Calculated properties

Calculations on RbCu2VS4 (Ama2) (sheared by +4.5% between the [100] and [010] axes) with PBEsol yield a strain energy E_s of 0.675 meV/atom and a shear stress σ_s of 0.227 GPa.
Calculations on Cd5Sn3Se8 (R-3m) (+3% biaxial strain parallel to (0001), zero out-of-plane strain) with PET-OMat-S (machine-learned potential) yield a strain energy E_s of 16.43 meV/atom and a mean biaxial stress (tension positive) of 3.254 GPa.
Calculations on Ag2AsS3 (Imm2) ((100) plane strained biaxially by -1.5%) with PET-OMat-S (machine-learned potential) yield a strain energy E_s of 1.940 meV/atom and a mean biaxial stress (tension positive) of -0.949 GPa.
With CHGNet 0.3.0 (machine-learned potential), we obtain for CoAsS (Pmn21) (+3.6% shear strain between [010] and [001]) a strain energy E_s of 2.058 meV/atom and a shear stress σ_s of 1.123 GPa.